| crystal | symmetry | theory | result |
|---|---|---|---|
| CuWSi2 | P4/nmm, #129 | r2SCAN | volumetric mass density 9.63 g cm⁻³; signed distance to the hull of all other phases (positive above) 47 meV per atom; cohesive energy 5.49 eV per atom; density of states at the Fermi level 0.18 per eV per atom |
| AlHgMgCuSe4 | I-4, #82 | r2SCAN+rVV10 | volumetric mass density 5.41 g cm⁻³; cohesive energy 3.44 eV per atom |
| cubic Ca3AsN | - | r2SCAN+rVV10 | formation energy from the elements -1.32 eV per atom |
| trigonal Te | - | a photovoltaic cell's simulation (drift-diffusion, with HSE06's gap and AMSET on r2SCAN's bands) | power conversion efficiency under 638 nm laser illumination 4.6 %; fill factor (FF) under a 638 nm laser 51 %; short-circuit current per unit incident power under 638 nm laser illumination 515 mA/W; Voc (638 nm laser) 0.17 V |
| Be4Zr3Si2 | P-62m, #189 | r2SCAN | volumetric mass density 4.74 g cm⁻³; signed distance to the hull of all other phases (positive above) 16 meV per atom; cohesive energy 5.23 eV per atom; density of states at the Fermi level 0.33 per eV per atom |
| NiBaC2 | P4/mmm, #123 | r2SCAN | formation energy from the elements -0.11 eV per atom |
| V3Sr2O9 | Cc, #9 | HSE06 | net spin moment 0.00 Bohr magnetons per atom |
| MnTiO5P | C2/c, #15 | r2SCAN+U | volumetric mass density 3.77 g cm⁻³; signed distance to the hull of all other phases (positive above) 16 meV per atom |